Ca7Mg16PtF48 (Cm) by r²SCAN0 => magnetic moment per atom 0.00 μ_B/atom